Calculated properties

Ge dangling bond back-bonded to two Ge and one O near the GeO2/Ge(001) interface, 0.9 Å into the Ge from interface 1, total charge 0, reaction: among the atoms of Ge-H + HCl, a step that breaks Ge-H and O-H and forms Ge-Cl and H-H by HISS + transition-state theory with a kT/h prefactor (remark: one path at one site in one model; a more direct path may be much lower; the products have a lower arrangement; not checked against measurements) => log10(k_reverse [s⁻¹]) at 125 °C, incl. ZPE 10.9, log10(k_reverse [s⁻¹]) at 400 °C, incl. ZPE 11.9